Cu [Fm-3m], substitutional Ru-Ti pair (both on Cu sites), 3.61 Å pair in a 108-site cell, parent sites 3.57 Å apart, 4 host atoms common to both first shells
functional: r2SCAN
closest Ti-Cu contact: 2.56 Å
Ti off-site displacement: 0.02 Å